Simulation summary

Li₂H₄O₂BrI [#25] | DFT-PBEsol (remark: doubtful: two programs disagree under PBEsol) | static dielectric constant 14